Sm3RuO7 (Amm2) by DFT-r2SCAN -> 5d orbital population per Sm atom (occupied states) 1.2, centre of gravity of the occupied Sm 5d states with respect to the top of the valence band -2.70 eV, 4d orbital population per Ru atom (occupied states) 5.5, centre of gravity of the occupied Ru 4d states with respect to the top of the valence band -4.08 eV, 2p orbital population per O atom (occupied states) 4.9, centre of gravity of the occupied O 2p states with respect to the top of the valence band -2.35 eV
Au5In2Al (Cm) by DFT-r2SCAN -> DOS at the Fermi level 0.31 per eV per atom
Fr2NiH4 (P4_2/mnm, no. 136) by DFT-HSE06 -> theoretical bandgap 3.5 eV
Rb3Co2Cl8 (R-3m) by r2SCAN+U+rVV10 -> maximum local spin magnetic moment μ_spin within a sphere 2.71 μ_B